Simulation summary

Crystal & Symmetry & System & Theory & Remark & Surface energy [J m⁻²] \\
\hline
Cu$_{5}$Ni (010) & #12 & film thickness 3.6 Å & PBE & - & 1.62 \\
ScB$_{2}$N$_{3}$ (100) & #12 & film thickness 10.6 Å & SevenNet-0 (machine-learned potential) & - & 0.46 \\
ordered W$_{0.5}$Mo$_{0.5}$Si$_{2}$ (110) & #67 & film thickness 7.9 Å & PBE & - & 2.41 \\
Cd2SSe & P3m1 & (11-20) surface, 4.3 Å film & PBE & - & 0.22 \\
Al$_{2}$GaRu$_{2}$Pt (100) & #65 & film thickness 4.2 Å & r2SCAN+rVV10+SOC & doubtful: it includes the strain energy of another functional's geometry & 2.53 \\
Bi$_{2}$AuAgSr$_{2}$ (11$\bar{2}$0) & #187 & film thickness 7.4 Å & PBE+D3(BJ) & doubtful: it includes the strain energy of another functional's geometry & 0.87 \\
arsenopyrite-type RuSbS (001) & - & film thickness 11.5 Å & LDA & doubtful: it includes the strain energy of another functional's geometry & 1.39 \\
Ge2SiC & Cm & (010) surface, 7.9 Å film & r2SCAN & doubtful: it includes the strain energy of another functional's geometry & 1.11 \\